Computed values

formula, system, functional, remark, "solute segregation energy, referenced to a substitutional site in bulk NiSi₂ (negative values favour segregation) [eV]"
substitutional B on the Si site at the Si-terminated NiSi₂(111)/Ta-terminated WC-type TaN(0001) coincidence interface, "most open Si site, solute density 1/0.88 nm⁻², coincidence cell 7:12, twist 10.9°, ε(TaN) = -1%, -1%", r²SCAN, "not checked against measurements; an idealized interface, with no sites tried inside the TaN", 0.17